First-principles data

We ran revPBE on VN in P63mc (remark: doubtful) and found that its near-Fermi-level density of states (DOS, window half-width ≈ 0.2 eV) is 0.526 states/eV per atom and its Fermi-surface average of vF is 2.235 10⁵ m/s.